Simulation summary

[r2SCAN] Zr-Rh-Cd compound Zr2Rh3Cd (P-3m1): mean Bader basin volume (Zr) = 12.9 Å³, mean Bader basin volume (Rh) = 20.0 Å³, mean Bader basin volume (Cd) = 16.6 Å³
[r2SCAN] La4Rh2Ir (Fdd2): mean Bader basin volume (La) = 26.4 Å³, mean Bader basin volume (Rh) = 31.8 Å³, mean Bader basin volume (Ir) = 30.7 Å³
[r2SCAN] barium copper gold germanide (Ba2CuAu6Ge) (R-3m): mean Bader basin volume (Ba) = 27.4 Å³, mean Bader basin volume (Cu) = 13.1 Å³, mean Bader basin volume (Au) = 26.4 Å³, mean Bader basin volume (Ge) = 14.6 Å³
[r2SCAN] TiCr6Mn2 (C2/m): mean Bader basin volume (Ti) = 10.6 Å³, mean Bader basin volume (Cr) = 13.6 Å³, mean Bader basin volume (Mn) = 14.7 Å³
[r2SCAN] lanthanum palladium gallium arsenide (La2Pd4GaAs3) (P-4m2): mean Bader basin volume (La) = 21.6 Å³, mean Bader basin volume (Pd) = 19.2 Å³, mean Bader basin volume (Ga) = 15.7 Å³, mean Bader basin volume (As) = 19.7 Å³
[r2SCAN] TaV5 (P63/mmc): mean Bader basin volume (Ta) = 18.3 Å³, mean Bader basin volume (V) = 13.5 Å³
[r2SCAN] Ca2RhIrSn4 (Amm2): mean Bader basin volume (Ca) = 14.0 Å³, mean Bader basin volume (Rh) = 23.2 Å³, mean Bader basin volume (Ir) = 26.4 Å³, mean Bader basin volume (Sn) = 25.1 Å³
[r2SCAN+rVV10] potassium indium gallium iodide (K2InGa3I6) (C2/m): mean Bader basin volume (K) = 22.2 Å³, mean Bader basin volume (In) = 32.5 Å³, mean Bader basin volume (Ga) = 25.3 Å³, mean Bader basin volume (I) = 51.4 Å³
[r2SCAN] strontium palladium boride (SrPd12B6) (R-3m): mean Bader basin volume (Sr) = 19.1 Å³, mean Bader basin volume (Pd) = 15.8 Å³, mean Bader basin volume (B) = 8.2 Å³
[r2SCAN+rVV10] K2ZrI4Cl2 (C2/m): mean Bader basin volume (K) = 23.9 Å³, mean Bader basin volume (Zr) = 13.2 Å³, mean Bader basin volume (I) = 49.3 Å³, mean Bader basin volume (Cl) = 32.9 Å³
[r2SCAN] yttrium silver fluoride (YAg2F6) (Immm): mean Bader basin volume (Ag) = 16.5 Å³, mean Bader basin volume (Y) = 11.9 Å³, mean Bader basin volume (F) = 13.2 Å³
[r2SCAN+rVV10] C3H3N7O3 (P-1): mean Bader basin volume (C) = 6.5 Å³, mean Bader basin volume (H) = 4.6 Å³, mean Bader basin volume (O) = 14.8 Å³, mean Bader basin volume (N) = 12.6 Å³
[r2SCAN+rVV10] nickel selenide (NiSe2) (P-3m1): mean Bader basin volume (Ni) = 10.4 Å³, mean Bader basin volume (Se) = 21.8 Å³
[r2SCAN+rVV10] La4O4ICl3 (P4mm): mean Bader basin volume (La) = 19.3 Å³, mean Bader basin volume (O) = 12.9 Å³, mean Bader basin volume (I) = 41.5 Å³, mean Bader basin volume (Cl) = 27.3 Å³
[r2SCAN] V-Ir compound V3Ir5 (Cmmm): mean Bader basin volume (V) = 8.9 Å³, mean Bader basin volume (Ir) = 16.8 Å³
[r2SCAN+rVV10] C4H10Cl4MoO2 (Cc): mean Bader basin volume (Mo) = 12.2 Å³, mean Bader basin volume (H) = 6.2 Å³, mean Bader basin volume (C) = 8.3 Å³, mean Bader basin volume (O) = 10.8 Å³, mean Bader basin volume (Cl) = 31.8 Å³
[r2SCAN+rVV10] rhenium telluride (ReTe2) (P-1): mean Bader basin volume (Re) = 16.7 Å³, mean Bader basin volume (Te) = 30.3 Å³
[r2SCAN] Sc4GaGeN (Cmcm): mean Bader basin volume (Sc) = 11.7 Å³, mean Bader basin volume (Ga) = 34.3 Å³, mean Bader basin volume (Ge) = 34.7 Å³, mean Bader basin volume (N) = 13.5 Å³
[r2SCAN+rVV10] GeTe (Pnma): mean Bader basin volume (Ge) = 22.7 Å³, mean Bader basin volume (Te) = 34.0 Å³
[r2SCAN] Ca2MgPd3Ge4 (P-4m2): mean Bader basin volume (Ca) = 14.2 Å³, mean Bader basin volume (Mg) = 6.2 Å³, mean Bader basin volume (Pd) = 23.1 Å³, mean Bader basin volume (Ge) = 22.4 Å³
[r2SCAN+rVV10] Tl3Ac2ScSe6 (C2/m): mean Bader basin volume (Tl) = 32.1 Å³, mean Bader basin volume (Sc) = 11.4 Å³, mean Bader basin volume (Ac) = 25.7 Å³, mean Bader basin volume (Se) = 35.5 Å³
[r2SCAN] strontium palladium oxide (Sr3Pd16O32) (P-1): mean Bader basin volume (Sr) = 19.1 Å³, mean Bader basin volume (Pd) = 11.4 Å³, mean Bader basin volume (O) = 11.6 Å³
[r2SCAN+rVV10] C15H17NO2 (P-1): mean Bader basin volume (C) = 9.7 Å³, mean Bader basin volume (H) = 6.1 Å³, mean Bader basin volume (O) = 16.2 Å³, mean Bader basin volume (N) = 10.6 Å³
[r2SCAN] Cu6GeTaS8 (P63mc): mean Bader basin volume (Cu) = 13.6 Å³, mean Bader basin volume (Ge) = 13.6 Å³, mean Bader basin volume (Ta) = 12.7 Å³, mean Bader basin volume (S) = 24.4 Å³